Q: What does r²SCAN (VASP) give for In-site Ga at the (111) ISF in indium phosphide (InP) (space group F-43m) (net charge 0 e)?
A: The relaxation volume Ω_rel in the bulk-like region distant from the fault is -13.5 Å3.

Q: What does r²SCAN+rVV10 give for the reaction O(surface) + Br2(g) → 2 Br(surface) + 1/2 O2(g) on (-111) surface of monoclinic HfO2, bare at first, after ligand exchange of 3.1 O per nm² at a ratio of 2 Br per O (periodic surface cell, 1.31 nm² in area) (remark: not checked against measurements)?
A: The coverage-averaged reaction energy, 0 → this coverage is -0.42 eV.

Q: What does HSE06 on r²SCAN geometries give for an O atom (bonded to 1 In and 3 Zn at 1.96 to 2.18 Å) in amorphous InGaZnO4 (cooled at 3 K/ps) (defect-free, quenched sample 2) (remark: such values missed their lab check; a learned potential made the glass)?
A: The ¹⁷O quadrupole coupling constant (C_Q) is -2.62 MHz.

Task: estimate the RPBE on rescaled r²SCAN geometries result for a free-standing (111) nanofilm (thickness 1.89 nm) of scandium trialuminide (Al3Sc) (space group Pm-3m) (thickness: 8 atomic layers, adsorbate: H (ordered, top side only), coverage: 3.5 atoms/nm²).
Answer: density of states at the Fermi energy per conductor atom 0.336 states/(eV atom)

Q: What does r²SCAN+rVV10 give for MoO2Cl2 adsorbed on a full inhibitor layer of acetic acid (bound by AcOH → C2H3O* + O* + ½ H2; 3.9 per nm²), less one molecule per cell, on bare Mo(110) (1.54 nm² cell)?
A: The shortest oxygen–molybdenum distance, from the molecule to the surface is 2.14 Å, the Mo height of the precursor above the pristine layer's top heavy atom is -0.6 Å and the net molecular charge in the adsorbed state (Bader partitioning) is -1.23 e.

Q: What does hybrid DFT (HSE06) give for an H2O impurity (one molecule, intact or as two OH) in amorphous 1:3:6 In-Ga-Zn oxide (at a site beside a void where it rests at charge 0 as two hydroxyls, with O bonded to Zn at 1.95 Å, Zn at 1.99 Å, Ga at 2.29 Å, and O bonded to Zn at 1.95 Å, Zn at 2.02 Å, Fermi level at the conduction band minimum, against water vapour) (remark: a learned potential made the glass; not checked against measurements, and a related check on crystals missed; without dispersion; one site in one model)?
A: The ΔEf (charge 0) is -0.53 eV.

Q: What does r²SCAN with spin–orbit coupling give for sodium thallide (NaTl) (space group Cmcm) (structure relaxed with r2SCAN, axes chosen so that a > b > c)?
A: The ballistic conductance per unit area across the (001) plane is 0.325 ×10¹⁵ S/m², the ballistic conductance per unit area across the (100) plane is 0.170 ×10¹⁵ S/m², the ballistic conductance per unit area across the (010) plane is 0.329 ×10¹⁵ S/m², the ballistic conductance per unit area across the (110) plane is 0.286 ×10¹⁵ S/m², the ballistic conductance per unit area across the (101) plane is 0.307 ×10¹⁵ S/m² and the ballistic conductance per unit area across the (011) plane is 0.316 ×10¹⁵ S/m².

Q: What does PBEsol ΔSCF on r²SCAN+rVV10 geometries give for fluorinated bixbyite Y2O3(111), with 3.1 bridging F per nm² (remark: its lab check passed, but had no case like this; its calibration, in a metal, may not carry over)?
A: The Y 3d5/2 core-level binding energy of an interior atom about 4 Å below the surface (relative to vacuum, calibrated against one experimental peak) is 160.84 eV.

Q: What does DFT (r2SCAN) give for an O atom (bonded to 1 In and 3 Zn; 3.70 Å from the defect) at interstitial H (charge +1; as a hydroxyl; nearest metals Zn at 2.5 Å, In at 2.7 Å, Zn at 2.8 Å, Ga at 3.0 Å and Zn at 3.0 Å) in non-crystalline In–Ga–Zn oxide with [In]:[Ga]:[Zn] = 1:3:2 (remark: such values missed their lab check; a learned potential made the glass)?
A: The ¹⁷O quadrupole coupling constant (C_Q) is 2.38 MHz and the asymmetry parameter of the nuclear quadrupole interaction is 0.21.

Q: What does r²SCAN+rVV10 give for a free-standing (-201) film of 6 cation layers cut from β (C2/m) Ga2O3 (indexed on a 12.2 × 3.0 × 5.8 Å cell, 2×1 cell, with 1 × (3 O replaced by 2 N) on each face per 45 Å² cell) (remark: not checked against measurements)?
A: The cation layer 1–2 spacing (surface layer = 1, avg. of both sides) is 1.707 Å, the cation layer 2–3 spacing (surface layer = 1, avg. of both sides) is 2.792 Å and the cation layer 3–4 spacing (surface layer = 1, avg. of both sides) is 1.876 Å.

Task: estimate the DFT (r2SCAN) result for the Σ21 (111) twist grain boundary in fluorite NiSi2.
Answer: minimum Ni-Ni internuclear distance 3.48 Å, minimum Ni–Si separation 2.20 Å and minimum Si-Si internuclear distance 2.30 Å

Task: estimate the r²SCAN+rVV10 result for one Kr atom in a-C:H with 36 at.% H (modeled as C96H54) (diffusion bottleneck in a single cell, its center 1.49 Å from the closest atom of the guest-free glass, closest contact d(Kr–H) = 1.94 Å) (remark: the glass is a bond-switching model).
Answer: length of the diffusive jump over the energy barrier 6.9 Å, maximum host-atom displacement between the endpoints of the migration step 0.4 Å, activation energy for that single hop out of the shallower well (coarser computational settings) 3.67 eV and saddle-point energy of that single hop relative to its lower-energy endpoint (lower-precision settings) 4.63 eV

Q: What does RPBE//r²SCAN+rVV10 give for butylphosphonic acid adsorbed on Ru (0001), bare (1.01 nm² of surface per supercell) (remark: not checked against measurements)?
A: The adsorption energy for molecular (undissociated) adsorption, negative if favorable is 0.05 eV.

Task: estimate the transition-state theory on r²SCAN-D4//PBE0-D3(BJ) result for the gas-phase reaction BEt3 + NH3 → BEt2(NH2) + C2H6 (remark: not checked against measurements; the barrier from the reactants' complex may be much higher).
Answer: log10 k_eff (s⁻¹) per molecule at 100 Pa co-reactant pressure and 200 °C -6.8, log10 k_eff (s⁻¹) per molecule at 100 Pa co-reactant pressure and 300 °C -5.2 and log10 k_eff (s⁻¹) per molecule at 100 Pa co-reactant pressure and 400 °C -4.0

Q: What does LAK on r²SCAN geometries give for an O atom (bonded to 3 In; to 3 In and 1 Zn without the defect; 2.91 Å from the defect) at interstitial H (charge +1; as a hydroxyl; nearest metals In at 2.6 Å, In at 2.6 Å, In at 2.7 Å, In at 2.8 Å and In at 2.8 Å) in amorphous In-Zn oxide (In:Zn = 1:1) (remark: such values missed their lab check; a learned potential made the glass; includes a lasting rearrangement of the glass)?
A: The ¹⁷O quadrupole coupling constant (C_Q) is 4.68 MHz.

Q: What does DFT (LDA) give for wurtzite GaN with Lu on 8.33% of the cation sites (stress-free, one quasi-random Ga44Lu4N48 cell) (remark: not checked against measurements)?
A: The square of the thickness-mode electromechanical coupling factor kt is 3.1 %.

Task: estimate the ωB97M-V//ωB97X-D3(BJ) result for gaseous ZnCl2(CO) (name: carbonyldichlorozinc).
Answer: C 2p AO contribution to the excess-electron MO (optimized anion) 56 %, O 2p AO contribution to the excess-electron MO (optimized anion) 24 %, Cl 3p AO contribution to the excess-electron MO (optimized anion) 6 %, Zn 4s AO contribution to the excess-electron MO (optimized anion) 5 %, fraction of the relaxed anion's excess-electron orbital outside the occupied free-atom shells 7 % and rms radius of the added electron's orbital at the anion equilibrium geometry 1.8 Å

Q: What does transition-state theory on r²SCAN+rVV10 give for bis(ethylcyclopentadienyl)ruthenium adsorbed on a full inhibitor layer of bis(dimethylamino)dimethylsilane (bound by SiMe2(NMe2)2 + H* → SiC4H12N* + C2H7N; 1.8 per nm²), less one molecule per cell, on amorphous Al2O3 with 7.2 OH per 100 Å² of surface (1.11 nm² of surface per supercell) (remark: not checked against measurements; one patch of a glass that a learned potential made; the slab has a lower form; with estimated vibrations)?
A: The Arrhenius parameter Ea of molecular desorption at 250 °C is 1.06 eV, the log10 of the frequency factor for molecular desorption in s⁻¹ at 250 °C is 18.2, the log10(k_des/s⁻¹) for molecular desorption at 150 °C is 5.6, the log10(k_des/s⁻¹) for molecular desorption at 250 °C is 8.0 and the log10(k_des/s⁻¹) for molecular desorption at 350 °C is 9.6.

Task: estimate the r²SCAN-D4//PBE0-D3(BJ) result for the gas-phase reaction GeH3(NMe2) → GeH2 + HNMe2 (remark: not checked against measurements).
Answer: enthalpy of activation at 298 K (one step) 196.4 kJ/mol

Task: estimate the rev-vdW-DF2 result for NbBr adsorbed on the Si-terminated NbSi2(10-12) surface.
Answer: minimum bond length from adsorbed-species niobium to surface silicon 2.55 Å, shortest Nb_ads–Nb_surf distance 3.20 Å and r(Nb–Br) within the adsorbate 2.46 Å

Task: estimate the DFT (r2SCAN) result for V_Ga in the near-interface region of an amorphous Al2O3/amorphous InGa3Zn2O8 heterostructure (2.2 Å into the a-InGa3Zn2O8 from interface 1) (remark: one site in one model; a metastable level in HSE06; the glass itself may hold the carrier; the defect moves or rebonds away from this site; the same calculation in HSE06 missed its lab check).
Answer: Fermi level above the amorphous InGa3Zn2O8 VBM at which charge states -2 and -3 have equal formation energy 0.69 eV

Task: estimate the ωB97M-V//ωB97X-D3(BJ) result for the gas-phase dissociation Ti(iPr)(OMe)3⁻ → Ti(iPr)(OMe)2⁻ + OCH3 (remark: not checked against measurements; a ground state's spin is unsure).
Answer: dissociation energy at 0 K 4.49 eV

Q: What does optB88-vdW//r²SCAN+rVV10 give for the reaction EtOH → OEt* + H* (by O-H scission; EtOH = ethanol) on amorphous Ta2O5 with 4.7 OH per 100 Å² of surface (1.27 nm² of surface per supercell) (remark: not checked against measurements; one patch of a glass that a learned potential made; the slab has a lower form)?
A: The ΔE_rxn (separated reactants → adsorbed products) is -1.06 eV.

Task: estimate the r²SCAN+rVV10 result for one NO molecule in SiO2 in non-crystalline form (passing through a ring of 8 Si and 8 O at one periodic cell's bottleneck, centred 2.04 Å from the nearest atom of the undisturbed structure, closest contact 2.47 Å between N of the gas and O of the glass) (remark: a learned potential made the glass; the search can miss sites where the gas takes an electron or reacts).
Answer: length of the diffusive jump over the energy barrier 6.2 Å and maximum host-atom displacement between the endpoints of the migration step 0.2 Å

Q: What does RPBE//r²SCAN+rVV10 give for the reaction OH* + CF3COOH → O2CCF3* + H2O (surface group's replacement) on hydroxylated bixbyite In2O3(111) with 3.4 bridging OH/nm² (slab model with a 1.78 nm² lateral cell) (remark: not checked against measurements)?
A: The reaction energy at the most stable site found, from separated reactants to separated products is -0.44 eV.

Task: estimate the HISS result for nitrogen incorporated in place of oxygen in an amorphous oxide of In, Ga and Zn in the atomic ratio 1:1:2 (O site, originally CN = 3 with r(O–Ga) = 1.80, 1.88 Å and r(O–Zn) = 1.96 Å, EC − EF = 0, w.r.t. ½N2 and ½O2) (remark: a learned potential made the glass; not checked against measurements, and a related check on crystals missed; a single hole may be bound too weakly; one site in one model).
Answer: ΔEf (charge 0) 4.45 eV

Q: What does r²SCAN+rVV10 give for cluster of 6 Co atoms on Ti(0001) (no chemical reaction with the support) (remark: this method missed its lab check; a larger cell may hold a lower, longer shape; the slab's magnetism may be an artefact; the heaped form may be barely stable, or a saddle; its magnetic state differs between methods)?
A: The energy of the heaped or upright form less the flat-lying form is 0.59 eV.

Task: estimate the B2GP-PLYP-D3(BJ)//ωB97X-D3(BJ) result for the gas-phase dissociative ionization e⁻ + Nb(NtBu)Br3 → NbBr3⁺ + NtBu + 2 e⁻ (remark: not checked against measurements).
Answer: Eth (thermochemical, 0 K) 13.78 eV

Q: What does PBE0-D3(BJ) give for gaseous NbBr?
A: The r(Nb-Br) between the central atom and the ligand is 2.437 Å, the IAO atomic charge at the Nb center is 0.38 e and the atoms-in-molecules (AIM) charge of the central Nb atom is 0.60 e.

Task: estimate the DFT (r2SCAN) result for the Fd-3m silicon host with thallium impurities at 3.12% occupancy of the Si site (1.5×10²¹ cm⁻³) (periodically repeated neutral dopants, lattice constants fixed at the undoped r2SCAN values).
Answer: mean lattice strain Δa/a on cell relaxation 0.632 % and Δa/a per unit doping concentration 4.08 Å3

Q: What does r²SCAN molecular dynamics give for the recoil ejection of SiF from the surface of β-Si3N4(0001) with 6.0 F and 6.0 NH per nm² (kick 25° from the outward normal at a random open azimuth to the group SiF as a whole, which has 3 Si-N bonds to the surface and whose Si lies 1.28 Å below the highest atom, 1.50 nm² cell at 0 K, one trajectory after a recoil of 21.89 eV)?
A: The outward z-displacement of SiF at time 69.57 fs is 3.50 Å, the outward z-displacement of SiF at time 92.06 fs is 4.02 Å and the outward z-displacement of SiF at time 125.03 fs is 4.52 Å.

Task: estimate the rev-vdW-DF2 result for OH adsorbed on bare Ir(111) (coverage 0.98 per nm², intact).
Answer: min. d(O–Ir), adsorbate O to surface Ir 2.15 Å